DFT results

amorphous gallium-zinc oxide (2:1 Ga:Zn), O atom (bonded to 2 Ga and 1 Zn; to 2 Ga and 2 Zn without the defect; 3.10 Å from the defect) at interstitial H (charge -1; as H on metal; nearest metals Zn at 1.7 Å, Ga at 1.7 Å, Ga at 3.2 Å, Ga at 3.3 Å and Ga at 3.4 Å); r2SCAN (remark: such values missed their lab check; a learned potential made the glass; usually not the lowest form at this charge; includes a lasting rearrangement of the glass); ¹⁷O NMR quadrupolar coupling parameter C_Q: 4.73 MHz; quadrupolar asymmetry: 0.59
amorphous In-Ga-Zn oxide (In:Ga:Zn = 2:3:1), O atom (bonded to 1 In, 1 Ga and 2 Zn at 1.88 to 2.11 Å), defect-free, quenched sample 7; HSE06 on r2SCAN geometries (remark: such values missed their lab check; a learned potential made the glass); ¹⁷O NMR quadrupolar coupling parameter C_Q: -1.38 MHz